{"compound": "cleavage of the Al–P bond by HCl in water for the Al(OH)₂(H₂O)-PH₂ cluster model of AlP", "system": "microsolvated by 3 additional H2O, c(preassociated etchant) = 1 mol/L, entering ligand first adds to the metal center", "method": "ωB97M-V/C-PCM//B3LYP-D4", "remark": "this method missed its lab check; the metal has fewer neighbors than in many solids, so may react far more easily than its film; the metal may hold too few waters; ωB97M-V's barriers on metals are below measured ones", "overall free-energy barrier ΔG‡ (25 °C, largest climb from the reactants or any earlier minimum) [kJ mol⁻¹]": 43.9, "log10 of the Eyring rate constant per bond (s⁻¹) at 25 °C and 1 M preassociated etchant": 5.1}
{"compound": "Si–Si bond scission by HF₂⁻ in water for the silicon model cluster SiF₃–SiH₂SiH₃", "system": "with 3 extra explicit water molecules and 1 M etchant, via an associative route", "method": "ωB97M-V/SMD//B3LYP-D4", "remark": "this method missed its lab check", "overall free-energy barrier ΔG‡ (25 °C, largest climb from the reactants or any earlier minimum) [kJ mol⁻¹]": 52.2, "log₁₀(k_TST/s⁻¹) per bond (25 °C, [etchant] = 1 M)": 3.6, "per-bond log_10(k_TST/L mol⁻¹ s⁻¹) at 25 °C in the dilute limit": 6.6}
{"compound": "aqueous-phase scission of the silicon–oxygen bond in Si(GeH₃)₃-OH (a molecular model for SiGe) by the HF₂⁻ ion", "system": "with 3 extra explicit water molecules and 1 M etchant, via an associative route", "method": "ωB97M-V/SMD//B3LYP-D4", "remark": "this method missed its lab check", "overall free-energy barrier ΔG‡ (25 °C, largest climb from the reactants or any earlier minimum) [kJ mol⁻¹]": 49.4, "log₁₀(k_TST/s⁻¹) per bond (25 °C, [etchant] = 1 M)": 4.1, "per-bond log_10(k_TST/L mol⁻¹ s⁻¹) at 25 °C in the dilute limit": 4.1}
{"compound": "the aqueous cleavage of the Ga-O bond of GaF2(H2O)-OGa(OH)2(H2O) (a cluster model of Ga2O3) by HF with H3O⁺", "system": "3 further explicit waters, etchant at 1 mol/L, its parts already together, a path on which the metal first binds the new group", "method": "LC-ωPBE-D3(BJ)/SMD//B3LYP-D4", "remark": "this method missed its lab check; the metal has fewer neighbors than in many solids, so may react far more easily than its film; the metal may hold too few waters; ωB97M-V's barriers on metals are below measured ones; forms with a further bridge, which can be much lower, were left out", "overall free-energy barrier ΔG‡ (25 °C, largest climb from the reactants or any earlier minimum) [kJ mol⁻¹]": 46.4, "log10 of the Eyring rate constant per bond (s⁻¹) at 25 °C and 1 M preassociated etchant": 4.7}
{"compound": "cleavage of the Zr–O bond by HF in water for the Zr(OH)₃-OZr(OH)₃ cluster model of ZrO₂", "system": "6 additional explicit water molecules, 1 M etchant, alternative to the lowest pathway found, incoming group binds to the metal first", "method": "ωB97M-V/C-PCM//B3LYP-D4", "remark": "this method missed its lab check; the vibrations don't confirm a saddle; the metal has fewer neighbors than in many solids, so may react far more easily than its film; the metal may hold too few waters; ωB97M-V's barriers on metals are below measured ones; forms with a further bridge, which can be much lower, were left out", "overall free-energy barrier ΔG‡ (25 °C, largest climb from the reactants or any earlier minimum) [kJ mol⁻¹]": 66.6}
{"compound": "cleavage of the Al–N bond by HCl in water for the Al(OH)₂(H₂O)-NH₂ cluster model of AlN", "system": "microsolvated by 3 additional H2O, c(preassociated etchant) = 1 mol/L, entering ligand first adds to the metal center", "method": "LC-ωPBE-D3(BJ)/SMD//B3LYP-D4", "remark": "this method missed its lab check; the metal has fewer neighbors than in many solids, so may react far more easily than its film; the metal may hold too few waters; ωB97M-V's barriers on metals are below measured ones", "overall free-energy barrier ΔG‡ (25 °C, largest climb from the reactants or any earlier minimum) [kJ mol⁻¹]": 43.0, "log10 of the Eyring rate constant per bond (s⁻¹) at 25 °C and 1 M preassociated etchant": 5.3}
{"compound": "cleavage of the Si–Ge bond by HF in water for the SiH₂(GeH₃)-GeH₃ cluster model of SiGe", "system": "cluster-continuum, 1 added explicit waters, etchant at 1 M, addition–elimination via an adduct", "method": "LC-ωPBE-D3(BJ)/SMD//B3LYP-D4", "remark": "this method missed its lab check; ωB97M-V's barriers for Ge and SiGe are far above those from measured etch rates", "overall free-energy barrier ΔG‡ (25 °C, largest climb from the reactants or any earlier minimum) [kJ mol⁻¹]": 153.2, "log₁₀(k_TST/s⁻¹) per bond (25 °C, [etchant] = 1 M)": -14.0}
{"compound": "Si–Si bond-breaking reaction of F⁻ with SiF₃-Si(SiH₃)(GeH₃)₂, a cluster model for SiGe, in water", "system": "with 3 extra explicit water molecules and 1 M etchant, via an associative route other than the lowest route identified", "method": "PBE0-D3(BJ)/SMD//B3LYP-D4", "remark": "this method missed its lab check; rough, as a constrained structure stands in for a saddle", "overall free-energy barrier ΔG‡ (25 °C, largest climb from the reactants or any earlier minimum) [kJ mol⁻¹]": 51.1}
{"compound": "cleavage of the Zn–Se bond by HBr in water for the Zn(OH)(H₂O)₂-SeH cluster model of ZnSe", "system": "+3 explicit H2O, [preassociated etchant] = 1 M, direct path, no adduct, not the lowest found", "method": "ωB97M-V/SMD//B3LYP-D4", "remark": "this method missed its lab check; the metal has fewer neighbors than in many solids, so may react far more easily than its film; the metal may hold too few waters; ωB97M-V's barriers on metals are below measured ones", "overall free-energy barrier ΔG‡ (25 °C, largest climb from the reactants or any earlier minimum) [kJ mol⁻¹]": 51.0}
{"compound": "Si-Si bond cleavage in Si(OH)₃-SiF₃ (a cluster model of silicon) by HF in aqueous solution", "system": "with 3 extra explicit water molecules and 1 M etchant, via an associative route", "method": "PBE0-D3(BJ)/SMD//B3LYP-D4", "remark": "this method missed its lab check", "overall free-energy barrier ΔG‡ (25 °C, largest climb from the reactants or any earlier minimum) [kJ mol⁻¹]": 43.6, "log₁₀(k_TST/s⁻¹) per bond (25 °C, [etchant] = 1 M)": 5.2}
{"compound": "the aqueous cleavage of the Ta-N bond of TaO(OH)2-NHTaO(OH)2 (a cluster model of the oxidised surface of a nitride of Ta) by H3PO4", "system": "3 further explicit waters, etchant at 1 mol/L, an alternative to the lowest path found, a path on which the metal first binds the new group", "method": "r²SCAN-D4/SMD//B3LYP-D4", "remark": "this method missed its lab check; the metal has fewer neighbors than in many solids, so may react far more easily than its film; the metal may hold too few waters; ωB97M-V's barriers on metals are below measured ones; forms with a further bridge, which can be much lower, were left out", "overall free-energy barrier ΔG‡ (25 °C, largest climb from the reactants or any earlier minimum) [kJ mol⁻¹]": 52.5}
{"compound": "oxidation in aqueous solution of the Si-Si bond in SiF₂-Si on an edge of a ten-silicon-atom cage capped with H, mimicking a (100) face, by H₂O₂ together with HCl", "system": "nonconcerted oxidation, 3 additional explicit H₂O, 1 M preformed etchant complex", "method": "ωB97M-V/SMD//B3LYP-D4", "remark": "this method missed its lab check", "overall free-energy barrier ΔG‡ (25 °C, largest climb from the reactants or any earlier minimum) [kJ mol⁻¹]": 72.7, "log10 of the Eyring rate constant per bond (s⁻¹) at 25 °C and 1 M preassociated etchant": 0.1}
{"compound": "H₃PO₄-assisted hydrolysis of the B-O bond in BF₂-OSi(OH)₃ (a borosilicate glass cluster model) in aqueous solution", "system": "with 3 extra explicit water molecules and 1 M etchant, via an associative route", "method": "ωB97M-V/SMD//B3LYP-D4", "remark": "this method missed its lab check; a deeper minimum may come first, from which it would be higher", "overall free-energy barrier ΔG‡ (25 °C, largest climb from the reactants or any earlier minimum) [kJ mol⁻¹]": 44.4, "log₁₀(k_TST/s⁻¹) per bond (25 °C, [etchant] = 1 M)": 5.0}
{"compound": "F⁻-mediated splitting of Sn(OH)₃-OSn(OH)₃ (SnO₂ model cluster) at its Sn–O bond under aqueous conditions", "system": "extra explicit waters: 3, etchant: 1 M, path: new group binds to the metal first", "method": "PBE0-D3(BJ)/SMD//B3LYP-D4", "remark": "this method missed its lab check; the metal has fewer neighbors than in many solids, so may react far more easily than its film; the metal may hold too few waters; ωB97M-V's barriers on metals are below measured ones; forms with a further bridge, which can be much lower, were left out", "overall free-energy barrier ΔG‡ (25 °C, largest climb from the reactants or any earlier minimum) [kJ mol⁻¹]": 43.1, "log₁₀(k_TST/s⁻¹) per bond (25 °C, [etchant] = 1 M)": 5.2}
{"compound": "acidic Ti–O hydrolysis (cluster: Ti(OH)₃-OTi(OH)₃, model for: TiO₂, etchant: aq. H₃O⁺)", "system": "hydrolysis in 1 M etchant with 2 extra explicit solvent waters", "method": "ωB97M-V/C-PCM//B3LYP-D4", "remark": "this method missed its lab check; the metal has fewer neighbors than in many solids, so may react far more easily than its film; the metal may hold too few waters; ωB97M-V's barriers on metals are below measured ones; forms with a further bridge, which can be much lower, were left out", "overall free-energy barrier ΔG‡ (25 °C, largest climb from the reactants or any earlier minimum) [kJ mol⁻¹]": 34.9, "log₁₀(k_TST/s⁻¹) per bond (25 °C, [etchant] = 1 M)": 6.7}
{"compound": "aqueous cleavage of the Si-Ge bond of Si(OH)2-Ge on an edge of a ten-atom cage cut from silicon and capped with H, as on a (100) face, with Si elsewhere (a cluster model of SiGe) by OH⁻", "system": "with 3 extra explicit water molecules and 1 M etchant, via an associative route", "method": "ωB97M-V/C-PCM//B3LYP-D4", "remark": "this method missed its lab check; ωB97M-V's barriers for Ge and SiGe are far above those from measured etch rates", "overall free-energy barrier ΔG‡ (25 °C, largest climb from the reactants or any earlier minimum) [kJ mol⁻¹]": 53.6, "log₁₀(k_TST/s⁻¹) per bond (25 °C, [etchant] = 1 M)": 3.4}
{"compound": "HF₂⁻-mediated W–O bond breaking with NH₄⁺ participation in the WO₃ model compound WO₂(OH)-OWO₂OH in water", "system": "3 additional explicit water molecules, 1 M pre-associated etchant, alternative to the lowest pathway found, incoming group binds to the metal first", "method": "ωB97M-V/C-PCM//B3LYP-D4", "remark": "this method missed its lab check; the metal has fewer neighbors than in many solids, so may react far more easily than its film; the metal may hold too few waters; ωB97M-V's barriers on metals are below measured ones; forms with a further bridge, which can be much lower, were left out", "overall free-energy barrier ΔG‡ (25 °C, largest climb from the reactants or any earlier minimum) [kJ mol⁻¹]": 71.7}
{"compound": "the aqueous cleavage of the B-N bond of B(NH2)2-NHB(NH2)2 (a cluster model of boron nitride) by F⁻", "system": "3 further explicit waters, etchant at 1 mol/L, associative path", "method": "ωB97M-V/C-PCM//B3LYP-D4", "remark": "this method missed its lab check", "overall free-energy barrier ΔG‡ (25 °C, largest climb from the reactants or any earlier minimum) [kJ mol⁻¹]": 129.2, "log₁₀(k_TST/s⁻¹) per bond (25 °C, [etchant] = 1 M)": -9.8}
{"compound": "HF₂⁻-mediated Si–N bond breaking with NH₄⁺ participation in the SiCN model compound Si(CH₃)(NH₂)₂-NHSiH₃ in water", "system": "associative route in 1 M pre-associated etchant with 3 extra explicit solvent waters", "method": "LC-ωPBE-D3(BJ)/SMD//B3LYP-D4", "remark": "this method missed its lab check; probably overstates the barrier, as another protonated group would leave first; another path, with a much lower barrier, may be taken instead; ωB97M-V's Si-N barriers are far below those from measured etch rates", "overall free-energy barrier ΔG‡ (25 °C, largest climb from the reactants or any earlier minimum) [kJ mol⁻¹]": 38.4, "log10 of the Eyring rate constant per bond (s⁻¹) at 25 °C and 1 M preassociated etchant": 6.1}
{"compound": "the aqueous cleavage of the Si-O bond of Si(OH)3-OH by water", "system": "no further explicit waters, etchant at 1 mol/L, an alternative to the lowest path found, associative path", "method": "PBE0-D3(BJ)/SMD//B3LYP-D4", "remark": "this method missed its lab check", "overall free-energy barrier ΔG‡ (25 °C, largest climb from the reactants or any earlier minimum) [kJ mol⁻¹]": 137.2}
{"compound": "the aqueous cleavage of the Si-N bond of SiF3-NHSiH3 (a cluster model of silicon nitride) by HF2⁻", "system": "1 further explicit water, etchant at 1 mol/L, associative path", "method": "DLPNO-CCSD(T)/CBS//B3LYP-D4 plus ωB97M-V/SMD solvation", "remark": "this method missed its lab check; with so few waters the barrier may be far off; ωB97M-V's Si-N barriers are far below those from measured etch rates", "overall free-energy barrier ΔG‡ (25 °C, largest climb from the reactants or any earlier minimum) [kJ mol⁻¹]": 37.8, "log₁₀(k_TST/s⁻¹) per bond (25 °C, [etchant] = 1 M)": 6.2}
{"compound": "the aqueous oxidation of the Si-Si bond of SiH(OSiH3)2-SiH3 (a cluster model of silicon's native oxide) by H2O2 with HCl", "system": "3 further explicit waters, etchant at 1 mol/L, its parts already together, one-step oxidation", "method": "ωB97M-V/SMD//B3LYP-D4", "remark": "this method missed its lab check", "overall free-energy barrier ΔG‡ (25 °C, largest climb from the reactants or any earlier minimum) [kJ mol⁻¹]": 117.2, "log10 of the Eyring rate constant per bond (s⁻¹) at 25 °C and 1 M preassociated etchant": -7.7}
{"compound": "rupture of the Si–N linkage of Si(CH₃)(NH₂)₂-NHSiH₃ (a molecular model of SiCN) on attack by HF together with HCl in water", "system": "extra explicit H2O: 3, etchant: 1 mol/L, preassociated, mechanism: associative, path: alternative to lowest found", "method": "PBE0-D3(BJ)/SMD//B3LYP-D4", "remark": "this method missed its lab check; ωB97M-V's Si-N barriers are far below those from measured etch rates", "overall free-energy barrier ΔG‡ (25 °C, largest climb from the reactants or any earlier minimum) [kJ mol⁻¹]": 47.5}
{"compound": "splitting of Si(OH)₂F-OH at its Si-O bond by H₂PO₄⁻ dissolved in water", "system": "with 3 extra explicit water molecules and 1 M etchant, via an associative route", "method": "r²SCAN-D4/SMD//B3LYP-D4", "remark": "this method missed its lab check", "overall free-energy barrier ΔG‡ (25 °C, largest climb from the reactants or any earlier minimum) [kJ mol⁻¹]": 32.6, "log₁₀(k_TST/s⁻¹) per bond (25 °C, [etchant] = 1 M)": 7.1}